Simulation summary

* Ga$_2$In$_2$IrSr (001) surface in Pmma, No. 51, 7.3 Å thick film: r²SCAN average nearest-neighbor distance ⟨d$_{NN}$⟩ 2.721 Å, vertical distance between the film's topmost and bottommost nuclei 5.500 Å, minimum nearest-neighbour distance 2.386 Å
* rhombohedral HoOF (10$\bar{1}$1) surface, 9.7 Å thick film: GGA-PBEsol average nearest-neighbor distance ⟨d$_{NN}$⟩ 2.189 Å, vertical distance between the film's topmost and bottommost nuclei 8.740 Å, minimum nearest-neighbour distance 2.116 Å
* YGe$_3$ (100) surface in Cmcm, No. 63, 6.0 Å thick film: r²SCAN average nearest-neighbor distance ⟨d$_{NN}$⟩ 2.562 Å, vertical distance between the film's topmost and bottommost nuclei 3.983 Å, minimum nearest-neighbour distance 2.412 Å
* MoW$_2$ZrN$_2$ (110) surface in P4mm, No. 99, 6.4 Å thick film: r²SCAN average nearest-neighbor distance ⟨d$_{NN}$⟩ 2.153 Å, vertical distance between the film's topmost and bottommost nuclei 4.726 Å, minimum nearest-neighbour distance 1.990 Å